DFT results

[r2SCAN] La₃Ga₃Al₂ (#63): enthalpy of formation = -0.6 eV/atom
[r2SCAN] Zn2RhF8 (C2/m): formation energy relative to the convex hull = 55 meV/atom, cohesive energy = 3.54 eV/atom, density ρ = 4.87 g/cm³
[r2SCAN] MgZnTi₂O₆ (#15): G = 49.1 GPa, Young's modulus = 129 GPa, Poisson coefficient = 0.31, density ρ = 4.05 g/cm³, hydrostatic bulk modulus = 110 GPa, universal elastic anisotropy index = 0.84
[r2SCAN] YAgSnS3 (Pnma), 119Sn Mössbauer spectrum: isomer shift at Sn nuclei (CaSnO₃ or SnO₂ standard) = 3.76 mm/s, quadrupole splitting ΔE_Q of Sn = 0.74 mm/s, tin electric field gradient (V_zz) = -8.92 ×10²¹ V/m², tin electric field gradient (EFG) asymmetry parameter = 0.03